Calculations on the reaction O-[C4H12NSi]* + HfCl4 → O-HfCl3* + [C4H12NSi]Cl at a full inhibitor layer of bis(dimethylamino)dimethylsilane (bound by SiMe2(NMe2)2 + H* → SiC4H12N* + C2H7N; 1.7 per nm²) on amorphous HfO2 with 6.7 OH per nm² (1.19 nm² cell, gas at 10 Pa) with transition-state theory on r2SCAN+rVV10 (remark: not checked against measurements; an unconfirmed saddle; one patch of a glass that a learned potential made; with estimated vibrations) yield a log10 of the net rate per site in s⁻¹ at 150 °C, ignoring competing reactions of -24.5, a log10 of the net rate per site in s⁻¹ at 250 °C, ignoring competing reactions of -17.4 and a log10 of the net rate per site in s⁻¹ at 350 °C, ignoring competing reactions of -12.5. With transition-state theory on ωB97M-V//r2SCAN+rVV10, we obtain for the reaction N-H* + Hf(NMe2)4 → N-Hf(NMe2)3* + HNMe2 (Hf(NMe2)4 = tetrakis(dimethylamido)hafnium) at a full inhibitor layer of butyltrihydroxysilane (bound by Si(nBu)(OH)3 + NH2* → SiC4H11O3* + NH3; 3.4 per nm²) on amorphous Si3N4 surface with 4.3 NH2 nm⁻² and 4.3 NH nm⁻² (supercell area 1.16 nm², p_gas = 10 Pa) (remark: not checked against measurements; from a constrained structure, not a true saddle; its edge-sharing tetrahedra may be unusually reactive; one patch of a glass that a learned potential made; the final products' energy is unknown; the slab has a lower form; with estimated vibrations) a log10 of the net rate per site in s⁻¹ at 150 °C, ignoring competing reactions of -74.7, a log10 of the net rate per site in s⁻¹ at 250 °C, ignoring competing reactions of -61.7 and a log10 of the net rate per site in s⁻¹ at 350 °C, ignoring competing reactions of -52.9.